hcp elemental tin was studied in GFN1-xTB (tight binding), where its energy difference ΔE relative to the diamond-type (A4) structure equals -1186 meV per atom. pyrite-type ruthenium(IV) sulfide (Pa-3) was studied in PBEsol, where its electron band mass equals 0.34 m₀. Y3ScCu4 (Im-3m) (+3% biaxial strain in the (001) plane) was studied in LDA, where its V/N equals 18.9 Å^3/atom. Within PBE, AuZn3 (Pm-3m) (remark: without LO-TO splitting) is found to have a highest optical phonon frequency at Γ of 166 1/cm. Within GFN1-xTB (tight binding), rhombohedral Co4GeSi3 (R3) ((10-10) in-plane biaxial strain of +1%) is found to have a V/N of 11.7 Å^3/atom. MnCoNi6 (Pmm2) was studied in r2SCAN (remark: doubtful: it includes the strain energy of another functional's geometry), where its heat of formation equals -0.07 eV atom⁻¹. tetragonal Ga3Al2N5 (I-4m2) (ε_[001] = +1%, uniaxial) was studied in PBE, where its avg. transverse strain εT equals -0.338 %. trigonal LiAu2 (P-3m1) was studied in r2SCAN, where its V/N equals 16.1 Å^3/atom. Within r2SCAN, rhombohedral TaNbSi2 (R-3m) is found to have a ρ_calc of 8.101 g/cc, an average nearest-neighbor distance ⟨dNN⟩ of 2.565 Å, a unit-cell edge length a of 3.630 Å, a length of lattice vector c of 17.78 Å and an average nearest-neighbor distance at the 6-coordinate Si site of 2.567 Å. hexagonal Pt4GeSn (P-6m2) was studied in PBE, where its V/N equals 16.9 Å^3/atom. Mn6InSb (P-6m2) (no spin) was studied in PBE, where its unit-cell edge length a equals 5.459 Å, its length of lattice vector c equals 4.149 Å, its ρ_calc equals 8.778 g/cc and its average nearest-neighbor distance ⟨dNN⟩ equals 2.481 Å. Within PBEsol, B2 YMg (Pm-3m) is found to have a bulk modulus B0 of 43 GPa. When it is measured, the bulk modulus is 42 GPa (Voigt average from measured stiffnesses). C54 titanium disilicide (ε_[100] = +1.5%, uniaxial) was studied in PBE, where its DOS near EF (about ±0.2 eV) equals 0.372 states/eV per atom, its strain energy Es equals 2.511 meV per atom and its σ (uniaxial, tension positive) equals 4.071 GPa. AlBN2 (P-6m2) was studied in vdW-DF, where its heat of formation equals -0.70 eV atom⁻¹. Pt2SiGe (Pmc21) (on the lattice of Ni2SiGe) was studied in r2SCAN, where its DOS near EF (about ±0.2 eV) equals 0.186 states/eV per atom. tetragonal Sc2Zr2Ni4Si7 (I4/mmm) was studied in PBE, where its net magnetization equals 0.00 μB per atom. Within LDA, orthorhombic Ag4AlVO6 (F222) (remark: doubtful: it includes the strain energy of another functional's geometry) is found to have a heat of formation of -1.50 eV atom⁻¹. Ni2In-type dicobalt germanide (at p = 4.5 GPa) was studied in BLYP, where its DOS near EF (about ±0.2 eV) equals 0.997 states/eV per atom. Within r2SCAN, cubic Ca3In (Fm-3m) ((001) in-plane biaxial strain of -1%) is found to have a V/N of 32.4 Å^3/atom. ScBAl2N4 (P-42m) was studied in rVV10, where its calculated minimum direct band gap equals 2.663 eV. Within PBEsol, rock salt yttrium monoantimonide (Fm-3m) (in the YBi lattice) is found to have a DOS near EF (about ±0.2 eV) of 0.148 states/eV per atom, a polycrystalline shear modulus in the Voigt-Reuss-Hill approximation of 32.98 GPa, a Young's modulus E in the Hill approximation of 81.53 GPa, a c11 of 125.4 GPa, a c12 of 14.52 GPa and a c44 of 22.97 GPa. Within LDA, orthorhombic Sn2Si3Ge5 (Imm2) is found to have a polycrystalline transverse sound velocity of 3.209 km/s and a Debye temperature (elastic) of 371.7 K. Within GW (G0W0 from PBEsol), hexagonal plumbous bromide (PbBr2) (P63mc) is found to have a calculated minimum direct band gap of 3.631 eV. When PbBr2 (Pnma) is measured, the band gap is 4.23 eV (from exciton spectrum). Within PET-OMat-S (machine-learned potential), hexagonal Sc2InBi3 (P-6m2) is found to have a heat of formation of -0.28 eV atom⁻¹.